DFT results

1. CuGa2S4 (P-42m), (111) surface, ending in CuGa2 over 3 S: DFT-r2SCAN work function 5.0 eV
2. Zr2TiN (Immm, #71), (011) facet, outermost layer a half-occupied layer of Ti, subsurface Zr: DFT-r2SCAN work function 3.6 eV
3. ScPtGa (Pnma, #62), (001) facet, outermost layer Sc, subsurface Pt: DFT-r2SCAN work function 3.6 eV
4. Y2Ti3Si4 (P21/c, #14), (010) facet, outermost layer YTi, subsurface Si: DFT-r2SCAN work function 3.0 eV
5. Ca3Ir4Ge4 (I-43m, #217), (211) facet, outermost layer Ge, subsurface 2 Ge: DFT-r2SCAN work function 3.9 eV
6. ScRuGe2 (Pbam, #55), (010) facet, outermost layer 2 Ge, subsurface 2 Sc: DFT-r2SCAN work function 3.7 eV
7. cubic Laves phase terbium dialuminide, (110) facet, outermost layer Al, subsurface TbAl: DFT-r2SCAN work function 4.4 eV
8. SrPdGa3 (Cmcm, #63), (110) facet, outermost layer Pd, subsurface Sr: DFT-r2SCAN work function 3.6 eV
9. La2Ni2In (P4/mbm, #127), (201) facet, outermost layer Ni, subsurface La: DFT-r2SCAN work function 2.9 eV
10. EuCuP (P63/mmc), (10-12) surface, ending in CuP over 2 Eu: DFT-r2SCAN work function 3.1 eV
11. YRu2Zn20 (Fd-3m, #227), (110) facet, outermost layer 0.5 Zn (out of 5 Zn), subsurface YRuZn5, 5 Zn and 2 Zn: DFT-r2SCAN work function 3.8 eV
12. UNi2B2C (I4/mmm, #139), (001) facet, outermost layer UC, subsurface B: DFT-r2SCAN work function 3.2 eV
13. dichromium phosphide (P-62m, #189), (0001) facet, outermost layer Cr3P, subsurface Cr3P2: DFT-r2SCAN work function 3.7 eV
14. La3ZrSb5 (P63/mcm, #193), (0001) facet, outermost layer La3Sb3, subsurface ZrSb2: r2SCAN+rVV10 work function 3.6 eV
15. RuRhZnSn (F-43m), (100) surface, ending in half a plane of ZnSn over RuRh: DFT-r2SCAN work function 4.4 eV
16. V2Ru3Zn (P4/mmm, #123), (100) facet, outermost layer 3 Ru, subsurface V2Zn: DFT-r2SCAN work function 3.9 eV
17. NiSbTe (Pmn21, #31), (001) facet, outermost layer Sb, subsurface Ni: DFT-r2SCAN work function 4.5 eV
18. CaCu5-type YCu5 (P6/mmm), (10-11) surface, ending in half a plane of Cu over Cu and YCu2: DFT-r2SCAN work function 4.1 eV
19. TaNb2C3 (C2/m, #12), (001) facet, outermost layer a half-occupied layer of Nb, subsurface 3 C: DFT-r2SCAN work function 3.3 eV
20. D03 Fe3Ga (Fm-3m), (100) surface, ending in FeGa over 2 Fe: DFT-r2SCAN work function 3.9 eV
21. ScNi4Sn (F-43m, #216), (100) facet, outermost layer 2 Ni, subsurface Sn: DFT-r2SCAN work function 4.4 eV
22. D019 Mg3Sn, (10-10) facet, outermost layer 2 Mg, subsurface MgSn: DFT-r2SCAN work function 3.7 eV
23. zirconium monosulfide (I41md, #109), (001) facet, outermost layer Zr, subsurface S: DFT-r2SCAN work function 4.5 eV
24. SrIr2GaSi (P4/nmm, #129), (100) facet, outermost layer SrIr2GaSi, subsurface SrIr2GaSi: DFT-r2SCAN work function 3.8 eV